| Compound | Space group | Case | Functional | Energy of formation [eV] |
|---|---|---|---|---|
| TiNbB4 | P6/mmm | neutral vacancy on the niobium sublattice, 24-atom cell, chemical potentials of the pure elements | PBEsol | 3.53 |